Calculated properties

| crystal | symmetry | method | remark | magnetic moment [μB/atom] |
|---|---|---|---|---|
| Ni3Sb2Se | Cmcm | r2SCAN+rVV10 | - | 0.0 |
| Hf4U2NaP7 | P6_3/mmc | r2SCAN | the magnetic order is undecided | 0.0 |